Computed values

With DFT (r2SCAN), we obtain for a Zn atom (bonded to 4 O; 3.76 Å from the defect) at interstitial H (charge +1; as a hydroxyl; nearest metals Ga at 2.3 Å, Zn at 2.6 Å, Zn at 2.8 Å, Ga at 3.3 Å and In at 3.5 Å) in low-density amorphous InGaZnO4 (5.24 g/cm³) (remark: such values missed their lab check; a learned potential made the glass) a C_Q(⁶⁷Zn) of -20.5 MHz and a ηQ of 0.17.